When Cu2InGaSe4 [I-4] is calculated with r2SCAN0, the calculated band-gap energy is 3.04 eV.
As measured, CdAs2 (I4122) has a band gap of 1.0 eV (tetragonal). We ran hybrid DFT (HSE06) on cadmium diarsenide [I4122] and found that its calculated band-gap energy is 0.92 eV.
When SnNi2Sb [R-3m] is calculated with hybrid DFT (HSE06) (remark: doubtful: it relaxed to a cell whose proportions differ from the given one's by over 8%), the calculated band-gap energy is 0.00 eV.
When CuIr [Pm-3m] is calculated with HSE12, the calculated band-gap energy is 0.00 eV.
When InTlBa2Br5Cl [P1] (fixed Sr2TlInBr5Cl cell) is calculated with hybrid DFT (HSE06), the calculated band-gap energy is 3.94 eV.
When Al5Ag2 [C2/m] is calculated with hybrid DFT (HSE06), the calculated band-gap energy is 0.00 eV.
When RbSbO2 [C2/c] is calculated with r2SCAN+D3(BJ), the calculated band-gap energy is 2.50 eV.
When Mg2TiZn6 [P6/mmm] is calculated with BEEF-vdW, the calculated band-gap energy is 0.00 eV.
We ran r2SCAN+D3(BJ) on AlGa2InP3Sb [Cm] and found that its calculated band-gap energy is 0.72 eV.
When Cu2TaMg [Pmmm] is calculated with DFT-PBEsol, the calculated band-gap energy is 0.00 eV.
When InPdZr [Cmcm] is calculated with PBEsol+DMFT, the calculated band-gap energy is 0.00 eV.
As measured, unstrained CdSe (sphalerite, F-43m) has a band gap of 1.7 eV (300 K, direct). When zinc-blende cadmium(II) selenide ([110] axis strained by +2%, remaining dimensions unchanged) is calculated with DFT-PBEsol, the calculated band-gap energy is 0.37 eV.
We ran PBE0@PBE on CaCN2 [R-3m] and found that its calculated band-gap energy is 5.57 eV.
In experiments on LaMg3 (Fm-3m), the band gap is 0 eV (a metal, no gap). When LaMg3 [P63/mmc] is calculated with vdW-DF-cx, the calculated band-gap energy is 0.00 eV.
We ran hybrid DFT (HSE06) on In2NaCl3 [Immm] and found that its calculated band-gap energy is 2.07 eV.
We ran DFT-PBEsol on CdZn6O7 [R3m] (remark: doubtful: the gap is so narrow that the bands may be crossed or inverted) and found that its calculated band-gap energy is 0.13 eV.
We ran WC on bismuth scandium oxide [R3c] and found that its calculated band-gap energy is 3.06 eV.
Experiment gives unstrained KTaO3 (perovskite, Pm-3m) a band gap of 3.6 eV. We ran DFT-PBEsol on cubic perovskite potassium metatantalate (shear strain of +1.2% between the [001] and [110] directions) and found that its calculated band-gap energy is 2.11 eV.
We ran hybrid DFT (HSE06) on In3Cu2 [P-3m1] and found that its calculated band-gap energy is 0.00 eV.
We ran DFT (r2SCAN) on TaIr2B4 [Immm] and found that its calculated band-gap energy is 0.00 eV.
Experimentally, Ti (hexagonal) has a band gap of 0 eV (a metal, no gap). We ran DFT (LDA) on Ti [P6/mmm] and found that its calculated band-gap energy is 0.00 eV.
We ran hybrid DFT (HSE06) on CuLaSi3 [I4mm] and found that its calculated band-gap energy is 0.00 eV.
When Cu3AuZn4 [P4/mmm] (on the lattice of Pt3AuZn4) is calculated with MS-B86bl, the calculated band-gap energy is 0.00 eV.
When Ga2Cu2ScY [P-3m1] is calculated with HSEsol, the calculated band-gap energy is 0.00 eV.